DFT results

## amorphous In-Ga oxide (In:Ga = 1:2), O atom (bonded to 2 In and 2 Ga; to 2 In and 1 Ga without the defect; 3.97 Å from the defect) at interstitial H (charge -1; as a hydroxyl; nearest metals Ga at 2.5 Å, In at 2.6 Å, Ga at 2.7 Å, In at 2.7 Å and In at 3.5 Å)
HSE06 on r2SCAN geometries results
remark: such values missed their lab check; a learned potential made the glass; metals trap two of the electrons, and in HSE06 such forms are almost never as stable as charge +1; includes a lasting rearrangement of the glass
quadrupole coupling C_Q of ¹⁷O: 3.65 MHz

## diamond cubic Si (space group Fd-3m), Ga migration by the interstitial mechanism, path: the lowest for long-range travel, charge +1
r²SCAN results
remark: this method missed its lab check
lowest principal value of the saddle's elastic dipole less the ground state's orientation average (positive if it expands the crystal): -8.5 eV
middle principal value of the saddle's elastic dipole less the ground state's orientation average (positive if it expands the crystal): 6.8 eV
highest principal value of the saddle's elastic dipole less the ground state's orientation average (positive if it expands the crystal): 6.8 eV

## bare Co(0001) slab, Si atom (in Cl2Si; bonded to 2 Cl, and to 2 Co of the surface) of reacted SiH2Cl2 (split into Cl2Si (on Co) and 2 × H (on Co)), at a coverage of 1.19/nm²
r2SCAN ΔSCF on r2SCAN+rVV10 geometries results
remark: not checked against measurements; other products may be lower
core-level Si 2p3/2 binding-energy shift (relative to Si bonded to 2 H and 2 Cl in gaseous SiH2Cl2, after adding the adsorbate-free surface's work function): -3.43 eV
initial-state part of the Si 2p3/2 shift (relative to Si bonded to 2 H and 2 Cl in gaseous SiH2Cl2, after adding the adsorbate-free surface's work function): 0.20 eV
final-state (screening) part of the Si 2p3/2 shift (relative to Si bonded to 2 H and 2 Cl in gaseous SiH2Cl2, after adding the adsorbate-free surface's work function): -3.63 eV

## bare Mo(110) slab, surface Mo atom (bonded to 10 Mo, and to 2 C of the adsorbate; level with the adsorbate-free surface's top heavy atom; one of 2 alike) beside intact adsorbed pyrrole, at a coverage of 0.89/nm²
r2SCAN+rVV10 results
shortest bond length Mo-Mo: 2.67 Å
longest bond length Mo-Mo: 3.22 Å
shortest bond length Mo-C (to the adsorbate): 2.20 Å
longest bond length Mo-C (to the adsorbate): 2.39 Å

## Cl on O's site in amorphous In-Ga-Zn oxide (In:Ga:Zn = 3:1:1), at an O site originally bonded to Zn at 1.96 Å, Zn at 2.06 Å, In at 2.08 Å, Zn at 2.14 Å
r²SCAN results
remark: a learned potential made the glass; not checked against measurements; one site in one model
reaction energy of filling the O vacancy (negative if favourable) (from ½Cl2, charge 0 when empty and +1 when filled, Fermi level at the conduction band minimum): -2.30 eV
reaction energy of filling the O vacancy (negative if favourable) (from ½Cl2, charge +2 when empty and +1 when filled, Fermi level at the conduction band minimum): -1.96 eV

## a rearranged form of bare β-Si3N4(0001), after replacing 1.3 N per nm² by 3 Cl each, 1.50 nm² cell
r2SCAN+rVV10 results
remark: a rebuilt layer, which a real surface needn't reach
shift of the vacuum level from the unmodified surface (against the potential deep in the slab): 0.29 eV

## bare W(110), bis(tert-butylimido)bis(dimethylamido)molybdenum adsorbed on a full inhibitor layer of trimethoxy(propyl)silane (bound by Si(nPr)(OMe)3 → SiC5H13O2* + CH2O* + ½ H2; 2.0 per nm²), less one molecule per cell,, 1.48 nm² cell
rev-vdW-DF2//r2SCAN+rVV10 results
remark: not checked against measurements; the reference layer relaxed to a lower form
molecular adsorption energy (negative if bound): -1.35 eV

## solid Zr(C13H14)Br2 (C13H14 has SMILES CC(C)(c1ccc[cH-]1)c1ccc[cH-]1), P21/m molecular crystal with 2 formula units in the primitive unit cell
rev-vdW-DF2 results
remark: this method missed its lab check on differences between like compounds; this functional's sublimation energies depend on the pseudopotentials
static sublimation energy (no vibrations): 126.7 kJ/mol
sublimation enthalpy at 298 K: 122.6 kJ/mol
energy to separate the crystal into unrelaxed molecules: 129.0 kJ/mol
energy change of a free molecule on relaxing from its shape in the crystal: -2.3 kJ/mol

## the gas-phase reaction [InCl2Br]2 → 2 InCl2Br
a collision-limit estimate on PBE0-D3(BJ) results
remark: not checked against measurements
log10 of an upper bound on the high-pressure rate constant in s⁻¹ (200 °C): 5.8
log10 of an upper bound on the high-pressure rate constant in s⁻¹ (300 °C): 8.2
log10 of an upper bound on the high-pressure rate constant in s⁻¹ (400 °C): 9.8

## Cu interstitial in a-Si3N4, -1 charge state, Fermi level at the middle of the gap, averaged over supercells using the most stable site in each
r2SCAN+rVV10 on r2SCAN geometries results
remark: not checked against measurements; a learned potential made the glass; the guest binds to a flaw of the glass in some cells
solution energy (against bulk Cu): 1.49 eV
solution energy (against a free Cu atom): -2.64 eV

## parallel bilayer of InSe in AbbA AbbA stacking, ε_xx = ε_yy = +1%, atomic planes listed from the bottom, A/B/C for anions and a/b/c for cations
HSE06-D3(BJ) on r2SCAN+rVV10 geometries results
remark: not checked against measurements; sensitive to the layer spacing, which this method didn't relax
energy relative to AbbA BccB stacking: 143.79 meV per unit cell

## rutile germania, interstitial As atom
r2SCAN with HSE06 band edges results
remark: a lower state may be missing; a further charge may be stable
lowest stable charge: 0.00 e